- AgHgGaTe3 in #8: HSE06 with spin-orbit coupling spin splitting at the conduction edge in HSE06 33 meV, linear coefficient of the conduction edge's spin splitting in HSE06 2.28 eV Å, share of Rashba's pattern in the conduction edge's spins in HSE06 55 %, share of the conduction edge's spins on one axis in HSE06 100 %, overall share of the conduction edge's spins on one axis in HSE06 100 %, valley splitting of the valence edge in HSE06 0.000 meV
- HgNO2 (mercury(I) nitrite) in #14: HSE06 with spin-orbit coupling spin splitting at the conduction edge in HSE06 0.000 meV, band gap with spin-orbit coupling in HSE06 3.29 eV, spin splitting at the valence edge in HSE06 0.000 meV, linear coefficient of the valence edge's spin splitting in HSE06 0.00 eV Å, linear coefficient of the conduction edge's spin splitting in HSE06 0.00 eV Å, excess of the least direct gap over the band gap with spin-orbit coupling in HSE06 0.06 eV
- HgAlAsTe in Pmm2: HSE06 with spin-orbit coupling spin splitting at the conduction edge in HSE06 8 meV, linear coefficient of the conduction edge's spin splitting in HSE06 0.76 eV Å, share of Rashba's pattern in the conduction edge's spins in HSE06 94 %, share of the conduction edge's spins on one axis in HSE06 73 %, overall share of the conduction edge's spins on one axis in HSE06 73 %, valley splitting of the valence edge in HSE06 0.000 meV
- Bi(CO3)F in Amm2: HSE06 with spin-orbit coupling spin splitting at the conduction edge in HSE06 267 meV, band gap with spin-orbit coupling in HSE06 4.52 eV, spin splitting at the valence edge in HSE06 0.000 meV, linear coefficient of the valence edge's spin splitting in HSE06 0.01 eV Å, excess of the least direct gap over the band gap with spin-orbit coupling in HSE06 0.01 eV, valley splitting of the valence edge in HSE06 0.000 meV